Computed values

r2SCAN on r2SCAN+rVV10 geometries gives a surface O atom (bonded to 2 H and Hf; donating 2 H bonds to O; 1.4 Å below the adsorbate-free surface's top heavy atom) beside intact adsorbed CF3COOH on amorphous HfO2 with 6.7 OH per nm² (coverage 0.84 per nm²) (remark: one small patch, and a learned potential made the glass; at best metastable, as a reacted form is lower; a bond of the surface opens) a Bader charge on O in the ground state of -1.38 e and an atoms-in-molecules (AIM) charge on O with the core vacancy present and its charge counted of -0.85 e.

DFT (r2SCAN) predicts that As_Si in low quartz (SiO2) (charge -1, atom: O with 1 Si at 1.61 Å and 1 As at 1.83 Å, 1.8 Å from the defect) has a ground-state Bader charge of O of -1.42 e and a change in O Bader charge relative to the perfect crystal of 0.20 e.

r2SCAN on r2SCAN+rVV10 geometries predicts that a surface O atom (bonded to H and Al, and to Ti of the adsorbate; 0.7 Å below the adsorbate-free surface's top heavy atom) beside intact adsorbed TiBr4 on OH-terminated amorphous Al2O3 (7.2 OH nm⁻²) (at a coverage of 0.90/nm²) (remark: one small patch, and a learned potential made the glass; the surface is metastable, as it has a lower form; partly dissociated, with a bond stretched by over 18%; a bond of the surface opens) has a Bader charge on O in the ground state of -1.42 e and an atoms-in-molecules (AIM) charge on O with the core vacancy present and its charge counted of -0.90 e.